Computed values

crystal	case	theory	remark	shortest bond from adsorbate C to surface Zr [Å]	shortest bond from adsorbate C to surface O [Å]	largest C-F bond length change upon adsorption [Å]
CF adsorbed on hydroxylated monoclinic ZrO2(-111), with 4.5 bridging OH per nm²	coverage 0.75 per nm², intact	r2SCAN+rVV10	at best metastable, as a reacted form is lower in r2SCAN+rVV10; a bond of the surface opens	2.33	1.32	0.112